Q: What does PBEsol give for MgPb [Pmma] (+1% uniaxial strain along [010])?
A: The density of electronic states g(E) within roughly 0.2 eV on either side of the Fermi level is 0.418 states/eV per atom and the ⟨vF⟩ is 11.65 10⁵ m/s.

Task: estimate the rev-vdW-DF2 result for orthorhombic PbSnSbF [Amm2, No. 38].
Answer: density of electronic states g(E) within roughly 0.2 eV on either side of the Fermi level 0.423 states/eV per atom and ⟨vF⟩ 6.041 10⁵ m/s

Task: estimate the PBEsol result for tetragonal ZrS [P4/nmm, No. 129].
Answer: density of electronic states g(E) within roughly 0.2 eV on either side of the Fermi level 0.589 states/eV per atom and ⟨vF⟩ 5.718 10⁵ m/s

Task: estimate the PBEsol result for orthorhombic TaAl2 [Cmmm, No. 65] (at the lattice parameters of TaZn2).
Answer: density of electronic states g(E) within roughly 0.2 eV on either side of the Fermi level 0.450 states/eV per atom

Task: estimate the PBEsol result for a sheet of Mo2V2Se3Te5.
Answer: density of electronic states g(E) within roughly 0.2 eV on either side of the Fermi level 0.499 states/eV per atom

Task: estimate the LDA result for Rh3Pb2S2 [R-3m] (+1% biaxial strain in the (0001) plane).
Answer: density of electronic states g(E) within roughly 0.2 eV on either side of the Fermi level 0.544 states/eV per atom, strain energy Es 2.789 meV atom⁻¹ and average in-plane stress (tensile positive) 2.067 GPa

Q: What does rev-vdW-DF2 give for tetragonal SnCd3Se2Te2 [P4mm, No. 99] (+1.6% strain along the [110] axis, no transverse cell relaxation)?
A: The density of electronic states g(E) within roughly 0.2 eV on either side of the Fermi level is 0.266 states/eV per atom, the strain energy Es is 1.680 meV atom⁻¹ and the uniaxial stress σ (positive in tension) is 1.437 GPa.

Q: What does r²SCAN give for Zr3TaAl2C2 [P3m1] (+1.5% uniaxial strain along [0001], other dimensions held)?
A: The density of electronic states g(E) within roughly 0.2 eV on either side of the Fermi level is 0.340 states/eV per atom, the strain energy Es is 2.759 meV atom⁻¹ and the uniaxial stress σ (positive in tension) is 3.620 GPa.

Task: estimate the PBEsol result for NbTiCN [R3m].
Answer: density of electronic states g(E) within roughly 0.2 eV on either side of the Fermi level 0.337 states/eV per atom and ⟨vF⟩ 6.420 10⁵ m/s

Q: What does PBEsol give for cubic NbMo7 [Im-3m, No. 229]?
A: The density of electronic states g(E) within roughly 0.2 eV on either side of the Fermi level is 0.574 states/eV per atom.

Q: What does PBE give for TaNbC2 [P-6m2] (remark: doubtful)?
A: The density of electronic states g(E) within roughly 0.2 eV on either side of the Fermi level is 0.209 states/eV per atom.

Q: What does PBE give for tetragonal AuAsO2 [P4mm, No. 99] (remark: doubtful: the average over energy may be far from the value at the Fermi level itself, and can even change the other way)?
A: The density of electronic states g(E) within roughly 0.2 eV on either side of the Fermi level is 0.225 states/eV per atom.

Task: estimate the PBEsol result for monoclinic TiNiGeSi [Pm, No. 6].
Answer: density of electronic states g(E) within roughly 0.2 eV on either side of the Fermi level 0.597 states/eV per atom

Task: estimate the PBE result for a freestanding sheet of MoSeTe.
Answer: density of electronic states g(E) within roughly 0.2 eV on either side of the Fermi level 0.316 states/eV per atom

Task: estimate the r²SCAN result for orthorhombic HfTa2ZrSi4 [Pmm2, No. 25] (biaxially strained by +2% in the (001) plane, cell otherwise fixed).
Answer: density of electronic states g(E) within roughly 0.2 eV on either side of the Fermi level 0.398 states/eV per atom and average in-plane stress (tensile positive) 6.775 GPa

Q: What does r²SCAN give for hexagonal Ni2PI [P-6m2, No. 187]?
A: The density of electronic states g(E) within roughly 0.2 eV on either side of the Fermi level is 0.773 states/eV per atom and the ⟨vF⟩ is 3.488 10⁵ m/s.

Q: What does PBEsol give for tetragonal Mg4CuSe5 [I4/mmm, No. 139] ((001) plane strained biaxially by +0.75%)?
A: The density of electronic states g(E) within roughly 0.2 eV on either side of the Fermi level is 0.323 states/eV per atom, the strain energy Es is 0.965 meV atom⁻¹ and the average in-plane stress (tensile positive) is 1.016 GPa.

Task: estimate the revPBE result for monoclinic CoPt3GeSi3 [Pm, No. 6].
Answer: density of electronic states g(E) within roughly 0.2 eV on either side of the Fermi level 0.305 states/eV per atom

Q: What does PBEsol give for trigonal CuRu3Al2 [P-3m1, No. 164]?
A: The density of electronic states g(E) within roughly 0.2 eV on either side of the Fermi level is 1.122 states/eV per atom.

Q: What does PBE+D3(BJ) give for rhombohedral PbSnBi2 [R3m, No. 160] (remark: doubtful: the k-mesh, or the interpolation on it, may be too coarse)?
A: The density of electronic states g(E) within roughly 0.2 eV on either side of the Fermi level is 0.556 states/eV per atom and the ⟨vF⟩ is 9.834 10⁵ m/s.

Q: What does SCAN give for Ni4AuCuSn2 [Amm2] (+1% uniaxial strain along [100])?
A: The density of electronic states g(E) within roughly 0.2 eV on either side of the Fermi level is 0.561 states/eV per atom.

Q: What does LAK give for hexagonal W2MoN3 [P-6m2, No. 187] (-3% strain along the [1-100] axis, no transverse cell relaxation)?
A: The density of electronic states g(E) within roughly 0.2 eV on either side of the Fermi level is 0.514 states/eV per atom.

Task: estimate the PBE result for RuNiSnSi [Pmn21] (+2.4% biaxial strain in the (100) plane, other dimensions held).
Answer: density of electronic states g(E) within roughly 0.2 eV on either side of the Fermi level 0.473 states/eV per atom and average in-plane stress (tensile positive) 6.149 GPa

Q: What does PW91 give for rhombohedral Ti2CN [R-3m, No. 166]?
A: The density of electronic states g(E) within roughly 0.2 eV on either side of the Fermi level is 0.324 states/eV per atom and the ⟨vF⟩ is 6.048 10⁵ m/s.

Q: What does PBEsol give for orthorhombic NbWMoSi6 [Fmm2, No. 42] ((001) plane strained biaxially by +0.8%)?
A: The density of electronic states g(E) within roughly 0.2 eV on either side of the Fermi level is 0.296 states/eV per atom, the strain energy Es is 2.827 meV atom⁻¹ and the average in-plane stress (tensile positive) is 4.165 GPa.

Q: What does revTPSS give for Co4Pt3Pd [Pmmm] (at 16 GPa)?
A: The density of electronic states g(E) within roughly 0.2 eV on either side of the Fermi level is 0.907 states/eV per atom, the spin polarization ratio near the Fermi energy is -58.74 % and the maximum local spin moment is 1.812 μ_B.

Task: estimate the r²SCAN result for perovskite-type Mn4C [Pm-3m].
Answer: density of electronic states g(E) within roughly 0.2 eV on either side of the Fermi level 0.981 states/eV per atom, spin polarization ratio near the Fermi energy -49.20 % and maximum local spin moment 4.057 μ_B

Task: estimate the PBE result for tetragonal SrNbO3 [P4/mbm, No. 127].
Answer: density of electronic states g(E) within roughly 0.2 eV on either side of the Fermi level 0.254 states/eV per atom

Q: What does r²SCAN give for hcp Ni [P63/mmc]?
A: The density of electronic states g(E) within roughly 0.2 eV on either side of the Fermi level is 1.706 states/eV per atom, the spin polarization ratio near the Fermi energy is -83.27 % and the maximum local spin moment is 0.773 μ_B.
Measurements on Ni (fcc, Fm-3m) find an ordered moment of 0.6 μB (for Ni, 0 K, neutron diffraction).

Q: What does RPBE give for hcp Ag [P63/mmc, No. 194]?
A: The density of electronic states g(E) within roughly 0.2 eV on either side of the Fermi level is 0.286 states/eV per atom, the ⟨vF⟩ is 13.18 10⁵ m/s, the ħω_p (directional average) is 8.780 eV, the bare in-plane plasma frequency ωp,ab is 8.803 eV, the c-axis unscreened plasma energy is 8.734 eV and the ρ × λ (directional average) is 8.948 10⁻¹⁶ Ω m².
Experimentally, Ag (Fm-3m) has a plasma energy of 9 eV, a plasma energy of 9.2 eV (optical constants) and a plasma energy of 9.1 eV (300 K, infrared Drude fit).

Q: What does PBE give for trigonal WReSe2Te2 [P3m1, No. 156]?
A: The density of electronic states g(E) within roughly 0.2 eV on either side of the Fermi level is 0.504 states/eV per atom.

Task: estimate the SCAN result for tetragonal Bi2FeAlO6 [P4/mmm, No. 123].
Answer: density of electronic states g(E) within roughly 0.2 eV on either side of the Fermi level 0.130 states/eV per atom and spin polarization ratio near the Fermi energy -28.47 %